{"formula": "wurtz-stannite Ag2CdSiS4", "case": "Ge at the Si position (GeSi), 1 out of 4", "xc": "AM05", "remark": "doubtful: it includes the strain energy of another functional's geometry", "substitution energy [eV]": 1.0}
{"formula": "PdGeSe3", "sg": "C2/m, monoclinic", "case": "Sb at the Se position (SbSe) (site 1 of 3), 1 out of 18", "xc": "HSE06", "remark": "doubtful: it includes the strain energy of another functional's geometry", "substitution energy [eV]": 1.4}
{"formula": "Ti2Mo5", "sg": "R-3m, rhombohedral", "case": "Pb at the Mo position (PbMo) (site 2 of 3), 1 out of 20", "xc": "r2SCAN", "substitution energy [eV]": 1.7}
{"formula": "MgInSiN3", "sg": "Cc, monoclinic", "case": "Al at the Si position (AlSi), 1 out of 8", "xc": "PET-OMat-S (machine-learned potential)", "remark": "doubtful: the cell isn't fully relaxed", "substitution energy [eV]": 1.0}
{"formula": "Cd4Hg3SeTe6", "sg": "P1, triclinic", "case": "Sb at the Te position (SbTe) (site 3 of 6), 1 out of 12", "xc": "r2SCAN+SOC", "substitution energy [eV]": 1.4}
{"formula": "PdAl2", "sg": "Fm-3m", "case": "In substituting for Al, 1 in 32", "xc": "HSE06", "substitution energy [eV]": 0.5}
{"formula": "La3Al2", "sg": "P4/mbm, tetragonal", "case": "Ca at the La position (CaLa) (6-fold site), 1 out of 18", "xc": "SCAN+rVV10", "remark": "doubtful: it includes the strain energy of another functional's geometry", "substitution energy [eV]": 0.4}
{"formula": "LaPd5P", "sg": "P4/mmm", "case": "Ca substituting for La, 1 in 4", "xc": "PBEsol", "substitution energy [eV]": 0.2}